{"compound": "Nb-W compound Nb₃W₁₃", "space_group": "Amm2, #38", "method": "DFT-r2SCAN", "mean imaginary part of the interband dielectric function from 800 to 2500 nm": 28}